Within MACE-MPA-0 (machine-learned potential), tetragonal Ag2 Au1 S2 (I4/mmm) is found to have an incompressibility of 40 GPa.
Within DFT (PBEsol), tetragonal Co1 Cu1 Mo1 Rh1 (I-4m2) (remark: doubtful: it relaxed to a cell whose proportions differ from the given one's by over 8%) is found to have an incompressibility of 266 GPa.
rhombohedral Ca1 La1 P1 Te1 (R3m) was studied in DFT (PBEsol), where its incompressibility equals 55 GPa.
Within MACE-MPA-0 (machine-learned potential), triclinic Cs4 S1 Se2 Te3 (P1) is found to have an incompressibility of 10 GPa.